r2SCAN and r2SCAN+rVV10 run on YInSeS in P-6m2 finished: optical dielectric constant = 8.17, vibrational part of the static dielectric constant = 25.1, index of refraction (n) = 2.86, birefringence magnitude = 0.172, R (below Eg) = 0.232, electronic polarizability αe = 17.9 Å³ per formula unit